According to N12, a Rh(Al) center in NiAl2O4 (I4_1/amd) (1 in 8) has an energy of substitution of 5.4 eV.
At the SG4 level, a Nb(Mo) center (next to 8 Mo and 4 Ni) in Mo6PtNi (P4/mmm) (1 in 24) (remark: doubtful: it includes the strain energy of another functional's geometry) shows an energy of substitution of 0.0 eV.
According to GGA-PBEsol, a W(Sc) center (site 1 of 3) in Sc7P3 (P6_3mc) (1 in 28) has an energy of substitution of 0.8 eV.
At the r²SCAN level, a Hf(Ta) center (next to 12 Co, 3 Ta and 1 Ti) in TiTa2NbCo8 (Cm) (1 in 6) shows an energy of substitution of -0.4 eV.
At the r²SCAN level, a Sc(Al) center (site 1 of 2) in YInAl4N6 (Cm) (1 in 12) (remark: doubtful) shows an energy of substitution of 0.1 eV.
At the r²SCAN level, a Si(Bi) center in RbLi2BiCl6 (R-3) (1 in 4) shows an energy of substitution of 1.6 eV.
At the PET-OMat-S (machine-learned potential) level, a Zn(In) center in InAu2Sb (Pm) (1 in 8) shows an energy of substitution of 0.3 eV.
According to GGA-PBEsol, In substituting for Pd in SrPdAgGe2 (I-4m2) (1 in 5) has an energy of substitution of 0.6 eV.
According to HSE, a Mn(Hf) center in AlB2-type HfB2 (1 in 8) has an energy of substitution of 3.2 eV.
According to r2SCAN+SOC, a Ta(V) center (13-fold site) in V3Pd2 (I4/mmm) (1 in 15) (remark: doubtful: it includes the strain energy of another functional's geometry) has an energy of substitution of 0.0 eV.
At the r²SCAN level, a Si(Sb) center (10-fold site) in RbKAuSb (Amm2) (1 in 8) shows an energy of substitution of 1.8 eV.
According to MACE-MPA-0 (machine-learned potential), an Au(Pt) center in C15 YbPt2 (1 in 16) has an energy of substitution of 0.4 eV.
At the DFT-LDA level, a Sb(Si) center (site 5 of 5) in CaSi2O5 (P-1) (1 in 8) (remark: doubtful: it includes the strain energy of another functional's geometry) shows an energy of substitution of 7.1 eV.
According to GGA-PBEsol, a Pb(In) center (site 4 of 4) in In4Ga4As7Sb (Pm) (1 in 8) has an energy of substitution of 1.1 eV.
According to r2SCAN+rVV10, an Y(Sc) center in K3ScCl6 (R-3) (1 in 4) has an energy of substitution of -0.7 eV.
At the r2SCAN+rVV10 level, an Ir(Co) center in NbCo4Cu (F-43m) (1 in 16) shows an energy of substitution of -0.3 eV.